a CH adlayer on the Al/Cu-terminated (001) surface of η2-CuAl (axis setting b < c < a) (1.23 nm² cell) was studied in optB88-vdW//rev-vdW-DF2 (remark: not checked against measurements; the surface itself rearranges), where its adlayer formation energy per adsorbate at 5.7/nm², with gaseous CH4 and H2 as reference states equals 1.43 eV, its adlayer formation energy per adsorbate at 8.1/nm², with gaseous CH4 and H2 as reference states equals 1.53 eV, its adlayer formation energy per adsorbate at 9.7/nm², with gaseous CH4 and H2 as reference states equals 1.61 eV and its adlayer formation energy per adsorbate at 11.4/nm², with gaseous CH4 and H2 as reference states equals 1.95 eV.